Computed values

InGaZnO4 in a low-density amorphous state at 4.75 g/cm³, In atom (bonded to 5 O; 3.96 Å from the defect) at an O vacancy holding one H (charge +1; as H on metal; the missing O was bonded to 1 In, 1 Ga and 1 Zn; nearest metals Zn at 1.8 Å, Ga at 2.2 Å, In at 2.2 Å, Ga at 3.2 Å and Zn at 3.7 Å); HSE06 on r²SCAN geometries (remark: such values missed their lab check, which had only other elements; a learned potential made the glass); ¹¹⁵In quadrupole coupling C_Q (eQV_zz/h) 381 MHz